Calculated properties

## tetragonal Ga1 Hf2 Sb3(001) surface (space group P4̄m2)
r²SCAN+rVV10 results
WF: 4.86 eV

## tetragonal Cu2 Ni1 Zn1(111) surface (space group P4/mmm)
RPBE results
remark: relaxed again to a volume 8% larger than its try's
H adsorption energy (RPBE): -0.467 eV
ΔE_CO* (RPBE): -1.49 eV
energy of adsorption of H minus that of CO using the Hammer–Hansen–Nørskov revised PBE (RPBE) functional: 1.02 eV